Simulation summary

cubic perovskite AgNiF3 | r2SCAN+U | net magnetic moment μ: 0.00 μ_B/atom
orthorhombic Zn3(BO3)2 (zinc orthoborate) (#58), (100) surface, against: CdTe | HSE06, as a correction to r2SCAN+rVV10 | IP_HSE06: 6.29 eV | EA (HSE06): 1.48 eV
tetragonal Na2La2AlV2O10 (#139) | DFT (r2SCAN) | elastic shear modulus: 79 GPa | E-modulus: 201 GPa
W9Re2N18 (P-62m) | DFT (r2SCAN) (remark: the magnetic order is undecided) | largest site-resolved magnetic moment: 0.50 Bohr magnetons | magnetisation μ_0M: 0.07 T | absolute DOS spin polarization at E_F: 64 % | magnetic energy difference ΔE = E_other − E_FM (lowest-energy other order): 0.0 meV per magnetic atom